{"compound": "H loss from cyclo[C(CH2)CHCHCHCH]* to the surface, giving cyclo[C(CH)CHCHCHCH]* + H*, on Ir(100)", "method": "optB88-vdW//rev-vdW-DF2", "remark": "not checked against measurements", "energy change of the surface reaction, each species adsorbed on its own [eV]": 0.23}
{"compound": "single iridium adatom on gold (111) subjected to 3% in-plane biaxial compression", "method": "transition-state theory on RPBE with r2SCAN+rVV10's prefactor", "remark": "not checked against measurements; functionals disagree on its spin; the prefactor is assumed, and may be tenfold off", "exchange frequency per pathway with a surface atom at 25 °C [s⁻¹]": 180000, "exchange frequency per pathway with a surface atom at 100 °C [s⁻¹]": 5e+06, "exchange frequency per pathway with a surface atom at 250 °C [s⁻¹]": 2.3e+08, "exchange frequency per pathway with a surface atom at 400 °C [s⁻¹]": 1.9e+09}
{"compound": "polar orthorhombic (Pca21) HfO2 with Sr on 6.25% of the cation sites and compensating vacancies on 3.12% of the O sites, with the dopants filling adjacent cation planes in turn, normal to the polar phase's c axis", "system": "stress-free, Hf30Sr2O62 cell, uniform polarization reversal with the polar and spacer layers swapping roles", "method": "HSE06 on r2SCAN+rVV10 geometries", "remark": "not checked against measurements", "ΔEsw (switching barrier) [meV per formula unit]": 88.3}
{"compound": "baddeleyite-type HfO2", "system": "interstitial O paired with Ti on the Hf site, charge -1, spin 1/2, about C1 symmetry, nucleus: Ti with 7 O at 1.86 to 2.52 Å, part of the defect, 3.61 Å from the atom with the most spin", "method": "PBEsol on HSE06 geometries", "remark": "this charge is never the stable one", "net unpaired spin inside the atomic Voronoi polyhedron [electrons]": -0.001}
{"compound": "reaction Ru(acac)2(CO)2* → Ru(acac)2(CO)* + CO* on Ru(0001) precovered with 5.7 CO per nm²", "system": "1.59 nm² cell, acac: acetylacetonate", "method": "optB88-vdW//rev-vdW-DF2", "remark": "the same calculation in rev-vdW-DF2 missed its lab check on clean surfaces' barriers; it binds differently on the clean surface", "transition-state energy relative to that on the clean surface, both referenced to the gas phase [eV]": 0.37}
{"compound": "diamond-cubic Ge", "system": "substitutional S impurity paired with a substitutional Al impurity, at the measured lattice, charge 0, spin 1/2, about C3v symmetry, nucleus: S with 1 Al at 2.41 Å and 3 Ge at 2.51 to 2.52 Å, part of the defect, 2.51 Å from the atom with the most spin", "method": "HSE06 hybrid DFT", "remark": "the cell is far too small for this state; sensitive to the k-mesh; the isotropic part lacks core polarization", "smallest-magnitude principal value of the ³³S hyperfine tensor [MHz]": 268, "³³S principal hyperfine coupling constant of intermediate magnitude [MHz]": 268, "largest-magnitude principal value of the ³³S hyperfine tensor [MHz]": 283}
{"compound": "α-cristobalite SiO2(101) with 4.9 single silanols per nm²", "system": "band of the Si-O stretch of OH bonded to Si (mixed with the bend of OH bonded to Si; motion of the slab's own bonds; 5 modes per cell) at the reacting site before the step O-H* + Hf(NEt2)4 → O-Hf(NEt2)3* + HNEt2, 1.6 nm² cell", "method": "rev-vdW-DF2", "remark": "such values missed their lab check in r2SCAN+rVV10", "harmonic freq. (intensity-weighted avg.) [cm-1]": 894}
{"compound": "the second intermediate in the aqueous oxidation of the Si-Si bond of Si(OH)3-Si(SiH3)2GeH3 (a cluster model of SiGe) by peracetic acid", "system": "3 further explicit waters, etchant at 1 mol/L, multistep oxidation; at this point: adduct", "method": "B3LYP-D4/C-PCM", "Si–Si_LG distance (LG: leaving group) [Å]": 2.367}
{"compound": "Si2Cl6 on Si-terminated CoSi2(111) with 5.4 preadsorbed CH2CHCH2 per nm²", "system": "cell cross-section 1.12 nm^2", "method": "rev-vdW-DF2", "remark": "this method missed its lab check on clean surfaces; the surface itself rearranges", "adsorption energy (negative values indicate binding) [eV]": -0.59, "shift in adsorption energy vs. the clean surface (positive if weaker) [eV]": -0.10}
{"compound": "ZnTe", "space_group": "F-43m", "system": "Ge on Zn's site, net spin 1 μB at charge +1 and 0 μB at charge 0", "method": "HSE06 hybrid DFT", "remark": "such barriers missed their lab check, and real ones can be far lower", "classical e⁻ capture barrier (CCD curve crossing, q_initial = +1) [eV]": 1.15, "Marcus activation energy for electron capture by the defect in charge state +1 [eV]": 1.26, "hole capture barrier Eb (classical, CCD, initial charge state q = 0) [eV]": 0.48, "activation barrier for capture of a hole at charge 0, Marcus model [eV]": 0.33}
{"compound": "SrZrO3 perovskite with 1 Zr on Sr sites and 1 strontium vacancy per 8 f.u.", "system": "lowest-energy ordering among those sampled, stress-free, SG Pmm2, pseudocubic lattice parameters ordered a ≤ b ≤ c", "method": "PBEsol on r2SCAN+rVV10 geometries", "remark": "not checked against measurements", "site-averaged aa component of the O Born effective charge tensor [e]": -2.83, "avg. O Born effective charge (BEC, bb component) [e]": -2.72, "mean Born effective charge Z*cc of O [e]": -2.71}
{"compound": "aqueous-phase reaction between HF and Si(NH2)3(NHSi(OH)3) producing Si(NH2)4 and SiF(OH)3", "system": "in pure water, 1 M undissociated molecules, continuum solvation only", "method": "ωB97M-V/C-PCM//B3LYP-D4", "remark": "checked against only a few measurements", "ΔrG(25 °C) [kJ/mol]": -70.7}
{"compound": "a C vacancy near the interface of nitrided SiO2 on the polar faces of 4H-SiC", "system": "3.2 Å into the 4H-SiC from interface 2, the C face, (000-1), of 4H-SiC against nitrided SiO2, at a site bonded to 4 Si, Fermi level at the VBM of 4H-SiC, against graphite", "method": "HISS", "remark": "one site in one model; not converged with the cell's size; not checked against measurements", "formation energy for a defect charge of +2 [eV]": 0.79}
{"compound": "a-InGaZnO4 at a low density of 4.75 g/cm³", "system": "O atom (bonded to 1 In, 2 Ga and 1 Zn; to 1 In and 2 Ga without the defect; 2.68 Å from the defect) at an O vacancy (charge +2; the missing O was bonded to 2 Ga and 2 Zn; nearest metals Ga at 1.7 Å, Zn at 2.1 Å, Ga at 2.5 Å, Zn at 2.7 Å and Ga at 3.1 Å)", "method": "r2SCAN meta-GGA", "remark": "not checked against measurements; a learned potential made the glass; includes a lasting rearrangement of the glass; without the cell's charged background, about 0.2 eV higher per unit of positive charge; with the core hole its sign may differ", "O 1s XPS binding energy shift (initial-state approximation) referenced to the mean of all O sites in the defect-free film [eV]": 0.74, "O 1s binding energy shift in the initial-state approximation, relative to the same atom without the defect [eV]": 0.13}
{"compound": "bixbyite In2O3", "space_group": "Ia-3", "system": "As on O's site, net spin 1 μB at charge +4 and 0 μB at charge +3", "method": "DD-r2SCAN", "remark": "it has rearranged away from the named sites; one charge is never the lowest (negative U); the host also self-traps holes; such values missed their lab check", "free-to-bound emission linewidth at 0 K (hole capture in charge state +3) [eV]": 0.39}
{"compound": "SrZrO3 perovskite with 2 Nd on Sr sites and 1 strontium vacancy per 8 f.u.", "system": "most stable configuration found, stress-free, Pm symmetry", "method": "DFT (PBEsol)", "remark": "not checked against measurements", "lowest optical phonon frequency ω(Γ) for the 39-atom cell with no LO-TO correction [cm-1]": 62, "highest zone-centre optical phonon frequency in the 39-atom cell without LO-TO splitting [cm-1]": 781}
{"compound": "ordered Hf0.5Zr0.5O2", "space_group": "Pc", "system": "Sr on the Hf site paired with F on the O site, polar orthorhombic phase, Hf and Zr in alternate (001) planes, charge 0, spin 1/2, on the O site with 2 Hf and 1 Zr at a mean 2.11 Å, about C1 symmetry, nucleus: O with 1 Hf at 2.01 Å, 1 Zr at 2.14 Å, 1 O at 2.26 Å and 1 Sr at 2.52 Å, 2.26 Å from the atom with the most spin", "method": "PBEsol on HSE06 geometries", "remark": "this charge is never the stable one; the defect's images may have set the spin's place", "isotropic part of the ¹⁷O hyperfine tensor [MHz]": -30.6, "anisotropic part b of the ¹⁷O hyperfine interaction (A∥ = a_iso + 2b) [MHz]": -61.4, "nuclear quadrupole coupling constant of ¹⁷O [MHz]": -6.01, "net unpaired spin inside the atomic Voronoi polyhedron [electrons]": 0.403}
{"compound": "uncovered β-Ga2O3 (010) surface", "system": "ordered monolayer of the carboxylic acid C5H10O2 (R-COOH → RCOO* + H*, R = butyl, H* on a surface anion), coverage 2.91 molecules nm⁻², 2 per surface cell", "method": "r2SCAN+rVV10 on rev-vdW-DF2 geometries", "remark": "this kind of calculation missed its lab check; such changes were mostly too negative", "WF shift vs. uncoated substrate (flat-band vacuum-level step) [eV]": -1.70}
{"compound": "Ga7AlAs8", "space_group": "F-43m", "system": "Na on Al's site, an ordered alloy, with the pure elements as reservoirs", "method": "r2SCAN with HSE06 band edges", "remark": "not checked against measurements", "midgap formation energy [eV]": 2.50, "most stable charge state with the Fermi level at midgap [e]": -2}
{"compound": "interstitial O near SiO2 on Si-strained Si0.75Ge0.25(001)", "system": "1.9 Å past interface 1 into the amorphous SiO2, for q = +1 bound to 1 Ge + 2 Si, for q = -2 bound to 2 Si", "method": "HSE06 hybrid DFT", "remark": "one site in one model", "total spin magnetisation in charge state -2 [μ_B]": 0.00, "shortest interatomic distance from the O atom to a bonded neighbour, Si, charge state -2 [Å]": 1.607, "IAO charge on the oxygen atom (q = -2) [e]": -0.94}
{"compound": "oxidation by H2O2(aq) combined with F⁻ of the silicon-germanium bond in the SiH(GeH3)2-GeH3 cluster used to model SiGe", "system": "3 extra waters included explicitly, relative to the preassociated etchant at 1 M, multistep oxidation path", "method": "ωB97M-V/SMD//B3LYP-D4", "remark": "this method missed its lab check", "G(reactant complex) − G(separated reactants) at 25 °C [kJ/mol]": 22.0, "free energy of TS1 with respect to the isolated reactants at 25 °C (Si–O formation with 2 H transfers) [kJ/mol]": 82.6, "relative Gibbs energy of the intermediate adduct (25 °C, separated reactants taken as zero) [kJ/mol]": 74.5, "Gibbs free energy of TS2 (Ge–O bond formation, Si–Ge and O–O bond cleavage, H transfer) relative to the separated reactants at 25 °C [kJ/mol]": 110.2, "ΔG of the product complex vs. separated reactants (25 °C) [kJ/mol]": -391.9}
{"compound": "uncovered Rh(111) surface", "system": "reaction MoOCl4 → MoOCl3* + Cl* (dissociative adsorption), periodic surface cell, 0.99 nm²", "method": "RPBE//r2SCAN+rVV10", "remark": "not checked against measurements; its electronic state is in doubt; r2SCAN+rVV10's magnetism here may be an artefact", "adsorption energy before reaction, E(adsorbed) − E(separated) [eV]": -1.09, "energy of reaction, from isolated reactants to product [eV]": -1.63, "E(product, best site found) − E(separated reactants) [eV]": -1.76}
{"compound": "the reaction Mo(N(CH3)2)4(g) + 16 H2O(g) → Mo(s) + 8 CO2(g) + 28 H2(g) + 2 N2(g)", "method": "ωB97M(2) with measured sublimation enthalpies", "remark": "the same calculation in ωB97M-V missed its lab check", "enthalpy of reaction at 298 K [eV]": 6.45}
{"compound": "otherwise H-passivated Si(001)-(2×1) surface", "system": "band of the antisymmetric Ge-H stretch of GeH3 bonded to Ge (2 modes per cell) at the reacting site after the step Ge2H6(g) → Ge2H5* + H* (at the two atoms of one dimer (bare Ge and bare Ge)), supercell cross-section 2.4 nm²", "method": "r2SCAN+rVV10", "remark": "not checked against measurements; the product may have lower forms", "infrared band strength per cell for out-of-plane polarisation [km/mol]": 85}
{"compound": "α-Al2O3", "space_group": "R-3c", "system": "Ru on Al's site, charge -1", "method": "PBEsol (partly with r2SCAN force constants) + T-matrix", "remark": "not checked against measurements; the defect's scattering is probably a little low; a charged defect's resonance can depend on the cell's size", "first (lowest) phonon-scattering resonance frequency, from phase shifts, whether sharp or broad [THz]": 8.4}
{"compound": "SiH2Cl2 adsorbed on Ni/Si-terminated NiSi(111) precovered with 1.9 dmap per nm²", "system": "1.54 nm² cell, dmap: 1-dimethylamino-2-propoxide", "method": "RPBE//rev-vdW-DF2", "remark": "the same calculation in rev-vdW-DF2 missed its lab check on clean surfaces; an adsorbed state may be short-lived; only a state on top of the layer, and a chemisorbed one may have been missed; the layer has a lower arrangement that the search missed", "adsorption energy (negative values indicate binding) [eV]": 0.18}
{"compound": "P on the Ru site at the Σ3 (112)[1-10] symmetric tilt grain boundary of CsCl-type RuAl", "system": "solute coverage of 1.15 nm⁻²", "method": "r2SCAN meta-GGA", "remark": "not checked against measurements", "segregation energy from the same sort of site in bulk RuAl (negative if bound) at the most stable site [eV]": -0.93}
{"compound": "Si–Ge oxidation reaction between HO2⁻ and the Si(GeH3)(OH)2–GeH3 molecular cluster model of SiGe in aqueous solution", "system": "with 1 more explicit water and 1 M etchant, oxidation over multiple steps", "method": "ωB97M-V/C-PCM//B3LYP-D4", "remark": "this method missed its lab check; with so few waters the separated reactants lie too high, so the etchant seems too reactive", "G(reactant complex) − G(separated reactants) at 25 °C [kJ/mol]": -27.7, "Gibbs free energy of the first transition state (Si-O bond formation) relative to the separated reactants at 25 °C [kJ/mol]": -6.8, "relative Gibbs energy of the intermediate adduct (25 °C, separated reactants taken as zero) [kJ/mol]": -42.4, "Gibbs free energy of TS2 (Ge–O bond formation, Si–Ge and O–O bond cleavage, H transfer) relative to the separated reactants at 25 °C [kJ/mol]": -26.2, "ΔG of the product complex vs. separated reactants (25 °C) [kJ/mol]": -493.3}
{"compound": "the gas-phase abstraction SiH2I2 + Br → SiHI2 + HBr", "method": "ωB97X-D3(BJ)", "ΔS_rxn at 298 K and 1 bar [J/(mol K)]": 32.8, "ΔZPE of reaction [kJ/mol]": -8.1}
{"compound": "Mo(C6H6)2* → Mo(C6H6)* + C6H6* on the Mo/N-terminated β-Mo2N(001) surface", "method": "harmonic transition-state theory on RPBE//rev-vdW-DF2", "remark": "an adsorbed state has a lower form, perhaps behind a barrier; the path may rise further; a lower path, on which other bonds change too, may exist; only an estimate, as no saddle converged; the reactant is unbound in this method, so this means little", "200 °C forward rate constant, log10(k/s⁻¹)": 0.1, "300 °C forward rate constant, log10(k/s⁻¹)": 2.3, "400 °C forward rate constant, log10(k/s⁻¹)": 3.9}
{"compound": "rutile TiO2", "space_group": "P42/mnm", "system": "Al on Ti's site next to interstitial H, charge -1, spin 1/2, about C1 symmetry, nucleus: O with 3 Ti at 1.87 to 2.03 Å, 2.03 Å from the atom with the most spin, the higher in isotropic coupling's size of 2 such", "method": "r2SCAN on HSE06 geometries", "remark": "in a test radical the isotropic part was over 25% off the all-electron value", "isotropic part of the ¹⁷O hyperfine tensor [MHz]": 3.60, "anisotropic part b of the ¹⁷O hyperfine interaction (A∥ = a_iso + 2b) [MHz]": -1.88}
{"compound": "monoclinic ZrO2", "space_group": "P21/c", "system": "Nb on Zr's site next to interstitial O, charge -2, spin 1/2, about C1 symmetry, nucleus: O with 2 Zr at 2.03 to 2.13 Å and 1 Nb at 2.06 Å, 2.06 Å from the atom with the most spin", "method": "r2SCAN on HSE06 geometries", "nuclear quadrupole coupling constant of ¹⁷O [MHz]": -1.58, "net unpaired spin inside the atomic Voronoi polyhedron [electrons]": 0.036}